r²SCAN+rVV10 run on α-cristobalite SiO2(101) surface with 4.9 single silanol groups per nm², gain peak (mostly the antisymmetric C-H stretch of CH3 bonded to N; the 3rd highest in wavenumber of 3 such) in the infrared difference spectrum (after less before, reacting groups only, field normal to the surface, 20 cm-1 line width) of the step O-H* + HfCp(NMe2)3 → O-Hf(NMe2)3* + CpH, A_cell = 1.6 nm² (remark: not checked against measurements; the product may have lower forms) finished: height-matched single-line IR intensity gained per simulation cell = 67 km/mol